Simulation summary

TaYSb in P4/nmm, at the lattice parameters of YHfSb / DFT (r2SCAN) / out-of-plane (c-axis) ρλ product: 34.05 10⁻¹⁶ Ω m²
ordered Ga0.2Al0.8P in I-4 / DFT-PBEsol / directionally averaged hole effective mass (harmonic mean): 0.318 mₑ / isotropic shear modulus μ (Hill approximation): 46.91 GPa / E_VRH: 119.2 GPa / c11: 139.5 GPa / c12: 54.92 GPa
IrCa2H5 in I4mm / DFT-PBEsol / lowest optical phonon frequency at Γ (imaginary shown as negative): 151.7 cm-1
Al3Pd6Nb2Ta in Cmmm / HISS+SOC / density of states within about 0.4 eV of the Fermi energy: 0.453 states/eV per atom / ΔH_mix relative to NbPd2Al (P4/mmm) and TaPd2Al (P4/mmm): -2.384 meV per atom
SnCa6O8 in Fm-3m, at 3 gigapascals / r2SCAN+D3(BJ) / calculated lowest direct band-gap energy E_dir: 3.976 eV
GaLuB2O6 in R-3 / DFT-PBEsol / lowest optical phonon frequency at Γ (imaginary shown as negative): 128.1 cm-1 / ⟨ε∞⟩: 3.624 / direction-averaged lattice contribution to the thermal conductivity at room temperature: 8.832 W/m·K / basal-plane (⊥ c) lattice thermal conductivity at room temperature: 8.998 W/m·K / κL along the c axis at room temperature: 8.500 W/m·K / isotopically pure lattice thermal conductivity κ_pure at room temperature, averaged over x, y and z: 8.915 W/m·K
ScPt2Ga in P4/mmm / DFT-PBEsol / lowest optical phonon frequency at Γ (imaginary shown as negative): 88.84 cm-1
ZnPd2V in P4/mmm / PET-OMAD-S (machine-learned potential) / volume: 14 Å³ per atom